Q: What does PBEsol give for Cu4 La3 Pt2 in C2/m?
A: The electronic density of states near the Fermi level (within about 0.2 eV) is 0.638 states/eV per atom.

Task: estimate the r2SCAN result for Ni1 Pt8(001) surface in I4/mmm (3.9 Å thick).
Answer: electronic density of states near the Fermi level (within about 0.2 eV) 1.186 states/eV per atom, spin polarization near EF -16.15 % and maximum atom-resolved spin moment 1.157 μ_B